DFT results

DFT-PBEsol gives CsKAg2Te2 [P-3m1] (in the CsKNa2Te2 lattice) (remark: doubtful) an average electronic part of the relative permittivity of 7.710 and a directionally averaged long-wavelength refractive index of 2.777. DFT (LDA) predicts that MgAuAs [P63mc] has an electronic DOS in a window of about ±0.2 eV centered on the Fermi energy of 0.188 states/eV per atom.